DFT results

- Ti2In5, (100) film, about 10 Å thick, with Zn for the outermost In: HSE06 hybrid DFT spin polarisation in the vicinity of the Fermi level -26.32 %, largest on-site spin moment 1.477 Bohr magnetons
- (101)-oriented Sr5Ca surface [#123], 13.2 Å film: vdW-DF2 DOS near EF (about ±0.2 eV) 1.280 states/eV per atom
- HfPdSi [#157], neutral Pd-on-Si antisite (next to 3 Hf and 6 Pd), 27-atom cell, from the pure elements: WC (remark: doubtful: it includes the strain energy of another functional's geometry) E_f 1.01 eV
- La2Rh3PtP4 [C222], neutral C interstitial, 30-atom cell, from the pure elements: vdW-DF2 (remark: doubtful: it includes the strain energy of another functional's geometry) E_f 2.80 eV
- (110)-oriented LiMnF4 surface [#14], 8.5 Å film: HISS largest on-site spin moment 3.477 Bohr magnetons
- orthorhombic MgSiN2, Co substituting for Si, 1 in 8: GGA-PBEsol (remark: doubtful) computed maximum gap around the Fermi energy 1.682 eV [expt.: undoped MgSiN2 (Pna21): band gap 5.6 eV (X-ray emission and absorption)]
- Sr3Ag2In9 [#12], neutral In-on-Sr antisite (17-fold site), 28-atom cell, from the pure elements: DFT-LDA (remark: doubtful: it includes the strain energy of another functional's geometry) E_f 2.43 eV
- Co2Pd4Ni5 [C2/m]: r²SCAN+rVV10 magnetic moment 0.83 μB/atom
- (100)-oriented AgCuAl surface [#107], 6.3 Å film: GGA-PBEsol surface energy γ 1.52 J m-2
- (010)-oriented NbRu4CuAl4 surface [#38], 6.3 Å film: r2SCAN meta-GGA DOS near EF (about ±0.2 eV) 0.471 states/eV per atom
- (001)-oriented Ti3MoC3 surface [#63], 4.3 Å film: HSE12s (remark: doubtful) computed E_gap 0.33 eV
- Cd2Zn3S2Se3 [#160]: BEEF-vdW (remark: doubtful: it includes the strain energy of another functional's geometry) formation energy -0.69 eV per atom
- PbCdSn2Se4 [#6], neutral Sn interstitial, 32-atom cell: HSE06 hybrid DFT (remark: doubtful: the cells may differ in a second way, such as a distortion that only some of them made, so their differences needn't come from the stated change) computed maximum gap around the Fermi energy 0.339 eV, computed HOMO-LUMO energy gap ΔEHL 0.339 eV
- Rb2Au6SnSi [R3m]: TM formation energy -0.13 eV per atom
- Fe3PtPd3Ni5 [Pm]: HSE06 hybrid DFT DOS near EF (about ±0.4 eV) 0.282 states/eV per atom, spin polarisation in the vicinity of the Fermi level -33.27 %, largest on-site spin moment 3.657 Bohr magnetons
- TiTa2W3 [#123], Mo substituting for Ta, 1 in 8: GGA-PBEsol substitution energy -0.13 eV